Ca2AgCu3P4 (P-4m2)
functional: DFT-PBEsol
bulk elastic modulus: 100 GPa

ordered Mg0.5Cd0.25Zn0.25S0.75Te0.25 (Pm, no. 6)
functional: PET-MAD-S 1.6 (machine-learned potential)
bulk elastic modulus: 55 GPa